{"formula": "the reaction SiF2CH3* → CH3* + SiF2* on Si-terminated tetragonal MoSi2(112)", "xc": "RPBE//rev-vdW-DF2", "remark": "not checked against measurements", "reaction energy (each species adsorbed separately) [eV]": 0.13}
{"formula": "SnF4(001)", "case": "reaction Sn* + 4 F* + 3 Hhfac(g) → Sn vacancy + SnF(hfac)3(g) + 3 HF(g) at a top Sn atom (originally bonded to 6 F), 1.65 nm² cell", "xc": "r2SCAN+rVV10", "remark": "this method missed its lab check on which materials etch", "overall reaction energy per atom removed [eV]": 4.02}